Pt4CoNi5 (P4/mmm)
functional: DFT (PBEsol)
magnetic moment: 0.63 Bohr magnetons per atom

ReNa₂F₆ (P-3m1, no. 164)
functional: OFR2
remark: doubtful: it includes the strain energy of another functional's geometry
formation energy: -2.32 eV/atom

AlFeU (P-62m, no. 189)
functional: PET-OMat-S (machine-learned potential)
V/N: 16.4 Å³/atom

GeC (P3m1)
functional: WC
remark: doubtful: it includes the strain energy of another functional's geometry
formation energy: 0.81 eV/atom